Computed values

Hf6Se2S (space group P-3m1) | isotropic Eliashberg theory in r2SCAN | superconducting critical temperature Tc (isotropic Migdal–Eliashberg, r2SCAN) 0.0 K
AuCu3-type Ga3Lu | isotropic Eliashberg theory in r2SCAN | superconducting critical temperature Tc (isotropic Migdal–Eliashberg, r2SCAN) 2.2 K; vs experiment: superconducting temperature = 2.3 K
LaBi2 (space group Pnnm) | isotropic Eliashberg theory in r2SCAN | superconducting critical temperature Tc (isotropic Migdal–Eliashberg, r2SCAN) 0.4 K
Sn2HgCu5Te4Se4 (space group P2, #3) | isotropic Eliashberg theory in r2SCAN | superconducting critical temperature Tc (isotropic Migdal–Eliashberg, r2SCAN) 0.0 K
Ta4BaNa3O12 (space group Im-3, #204) | isotropic Eliashberg theory in r2SCAN | superconducting critical temperature Tc (isotropic Migdal–Eliashberg, r2SCAN) 0.0 K
tetragonal Ta (space group P4_2/mnm, #136) | isotropic Eliashberg theory in r2SCAN | superconducting critical temperature Tc (isotropic Migdal–Eliashberg, r2SCAN) 2.6 K; vs experiment: Ta (A2, Im-3m): superconducting temperature = 4.39 K
GaCu2Sr (space group R-3m, #166) | isotropic Eliashberg theory in r2SCAN | superconducting critical temperature Tc (isotropic Migdal–Eliashberg, r2SCAN) 0.4 K
Be6Ni2Si (space group I4_1/amd, #141) | isotropic Eliashberg theory in r2SCAN | superconducting critical temperature Tc (isotropic Migdal–Eliashberg, r2SCAN) 0.0 K